Simulation summary

Crystal, Space group, Method, Magnetic moment [μ_B/atom]
orthorhombic V3B4, Immm, r²SCAN, 0.00
monoclinic Ba2SrNb2As4, P2_1/c, r²SCAN, 0.00
LTO La2NiO4, -, r2SCAN+U, 0.00
rhombohedral BaCaPb2Sn2, R-3m, r²SCAN, 0.00
orthorhombic WFe3P2, Pmn2_1, r²SCAN, 0.00
orthorhombic Ru2Ag3As5, Pnma, r2SCAN+rVV10, 0.00
orthorhombic Co3Ni4, Cmcm, r²SCAN, 1.23
PtAu2ZrO5, Pm, r²SCAN, 0.02